## Ba3SrNb2O9 (space group P-3m1)
HSE06 results
theoretical largest gap near E_F: 4.567 eV
theoretical energy separation between the highest filled and lowest empty states: 4.567 eV

## Zn2CdO3 (space group Cmc2_1), (100) surface plane, 10.1 Å thick layer
PBEsol results
conduction band minimum below the vacuum level: 5.46 eV

## W2MoSi5C8 (space group R3m)
r2SCAN results
a: 3.098 Å
c lattice constant: 65.27 Å

## In4GaBAs6 (space group P1), Al substituting for B, 1 in 4
r²SCAN+D3(BJ)-ATM results
theoretical energy separation between the highest filled and lowest empty states: 0.149 eV

## V3Cr (space group Immm), (010) surface, 6.2 Å film
vdW-DF-cx results
near-Fermi-level density of states (DOS, window half-width ≈ 0.2 eV): 1.484 states/eV per atom

## Ca2AgN (space group Cmcm), (110) surface, 10.4 Å film
optB88-vdW results
WF: 2.59 eV

## KAgCdS2 (space group P2/c), neutral Ag antisite on the Cd site, 30-atom supercell, referenced to the pure elements
LDA results
remark: doubtful: it includes the strain energy of another functional's geometry
E_form: 1.53 eV

## PtNi2Si4 (space group R-3m), (11-20) surface, 3.7 Å film
LDA results
remark: doubtful: it includes the strain energy of another functional's geometry
specific surface energy: 1.90 J m-2

## SrCaSSe (space group R3m)
DD-r²SCANH results
theoretical largest gap near E_F: 3.871 eV
theoretical energy separation between the highest filled and lowest empty states: 3.871 eV

## WCoGe (space group P-62m), (10-10) surface, 15.6 Å film
r2SCAN results
specific surface energy: 2.32 J m-2

## Cu2ZnSiSe3Te (space group Cm), neutral Cu antisite on the Te site, 32-atom supercell
mBEEF results
theoretical energy separation between the highest filled and lowest empty states: 0.000 eV

## CoGa2 (space group I4/mmm), (100) surface plane, 7.9 Å thick layer
PBEsol results
specific surface energy: 1.48 J m-2

## K2TeBr6 (potassium hexabromotellurate) (space group P2_1/c), Br-site I (site 2 of 3), 1 of 24 replaced
HSE06 results
substitutional energy: 0.39 eV

## Ru3Ga2Al, (010) film, about 13 Å thick ({110} on the underlying cubic axes)
HISS results
near-Fermi-level density of states (DOS, window half-width ≈ 0.2 eV): 0.611 states/eV per atom

## wolframite-type gallium tantalate, Ta-site La, 1 of 8 replaced
PBEsol results
total spin magnetic moment of the cell: 2 μB
largest local magnetic moment (spin contribution): 0.305 μB

## B4PAs2Sb (space group R3m), B-site Si (next to 4 As), 1 of 16 replaced
r2SCAN results
theoretical largest gap near E_F: 0.550 eV
theoretical energy separation between the highest filled and lowest empty states: 0.000 eV

## ScRu2Ga2 (space group P4/mbm), (100) surface plane, 7.0 Å thick layer
HSE06 results
near-Fermi-level density of states (DOS, window half-width ≈ 0.2 eV): 0.349 states/eV per atom

## Ti4VO8 (space group C2/m)
r2SCAN results
near-Fermi-level density of states (DOS, window half-width ≈ 0.4 eV): 0.383 states/eV per atom
spin polarisation near the Fermi level: 17.10 %
largest local magnetic moment (spin contribution): 1.549 μB

## Ta3NbC4 (space group Fmm2)
MS-B86bl results
theoretical bandgap energy: 0.00 eV

## Sr4MgZnSb4 (space group Cm)
PET-MAD-S 1.6+D3(BJ) (machine-learned potential) results
Voigt–Reuss–Hill shear modulus: 22.25 GPa
modulus of elasticity (Hill average): 54.97 GPa
ω_max(Γ) of the simulation cell: 270.8 cm^-1
excess enthalpy over a mechanical mixture of Cmc21 Sr2MgSb2 and Cmc21 Sr2ZnSb2: 2.883 meV atom⁻¹
ν_VRH: 0.235
aggregate compressional wave velocity V_P: 3.670 km/s

## Ge2Si3 (space group I-4m2), Si-site As (site 2 of 3), 1 of 18 replaced
SCAN+rVV10 results
remark: doubtful: it includes the strain energy of another functional's geometry
substitutional energy: 0.64 eV

## Cd3HgTe4 (space group I-42m), Bi substituting for Cd (site 2 of 2), 1 in 15
PBEsol results
remark: doubtful
substitutional energy: 1.63 eV

## D022 titanium trialuminide, Al-site Mo (site 2 of 2), 1 of 27 replaced
r2SCAN results
substitutional energy: 1.35 eV

## Sc3HfPd4 (space group R-3m), (11-20) surface plane, 11.6 Å thick layer
r²SCAN+SOC results
near-Fermi-level density of states (DOS, window half-width ≈ 0.2 eV): 0.688 states/eV per atom